Computed values

Cs2BaSrCl6 [P4/m] | PBEsol+D3 (remark: doubtful: the cell and its end members may not have kept one structure) | formation energy referenced to the P4/mbm phases of CsSrCl₃ and CsBaCl₃ 4.211 meV per atom